1. adsorbate-free Cu(111) surface, ordered monolayer of the phosphonic acid C6H7O3P (R-PO(OH)2 → RPO3* + H2, R = phenyl), 4.55 molecules per nm², 2 per cell: rev-vdW-DF2 (remark: not checked against measurements) reaction energy per molecule relative to the uncoated surface and gas-phase molecules (negative = favorable) -1.06 eV, grafting energy per unit area from the vapour onto the ungrafted surface (negative = favourable) -4.8 eV/nm², surface work function prior to functionalisation 5.07 eV
2. clean (001) surface of monoclinic HfO2, ordered monolayer of the phosphonic acid C6H7O3P (R-PO(OH)2 → RPO3H* + H*, R = phenyl, H* on a surface anion), 2.53 molecules per nm², 2 per cell: rev-vdW-DF2 (remark: not checked against measurements; protons moved, so the layer isn't quite the equation's product; includes a rearrangement of the surface) reaction energy per molecule relative to the uncoated surface and gas-phase molecules (negative = favorable) -4.04 eV, grafting energy per unit area from the vapour onto the ungrafted surface (negative = favourable) -10.2 eV/nm²